Computed values

Formula & Space group & Case & Theory & Remark & Result \\
\hline
amorphous SiO$_2$ (OH/Si = 1/6, modeled as Si$_{36}$O$_{75}$H$_6$) & - & one He atom, saddle point at a single cell's diffusion bottleneck, in an Si9O9 ring, centered 2.05 Å from the closest atom of the guest-free glass, closest contact d(He–O) = 2.33 Å & r2SCAN+rVV10 & the glass is a bond-switching model & helium partial charge from Bader analysis -0.02 e; max. atomic displ. (host atoms) 0.37 Å; strain energy E$_{strain}$ of the host glass 0.09 eV \\
amorphous-phase Ta$_2$O$_5$ & - & one He atom, guest stationary in the most stable position of one cell, its centre 3.16 Å from the nearest atom of the empty glass, nearest guest–host pair He–O at 3.16 Å & r2SCAN+rVV10 & a learned potential made the glass & helium partial charge from Bader analysis -0.01 e; max. atomic displ. (host atoms) 0.01 Å; strain energy E$_{strain}$ of the host glass 0.00 eV \\
amorphous carbon-doped silicon oxide (SiCOH) with a methyl/Si molar ratio of one third (represented by Si$_{30}$C$_{10}$O$_{55}$H$_{30}$) & - & one He atom, TS, bottleneck of a single cell, ring of 13 Si + 13 O, center 1.6 Å from nearest unperturbed host atom, min. contact He–H 2.15 Å & r2SCAN+rVV10 & the glass is a bond-switching model & helium partial charge from Bader analysis -0.02 e; max. atomic displ. (host atoms) 0.63 Å; strain energy E$_{strain}$ of the host glass 0.07 eV \\
cubic copper (Cu) & Fm$\bar{3}$m & He interstitial at the (111) coherent twin boundary & DFT-r2SCAN & - & Bader charge of He at the lowest-energy site in the fault -0.11 e; nearest-neighbour distance of He at the lowest-energy site in the fault 1.804 Å; Bader charge on He in the bulk-like region far from the fault -0.11 e; shortest bond length of He in the bulk-like region away from the fault 1.809 Å; relaxation volume far from the fault 10.9 Å^3 \\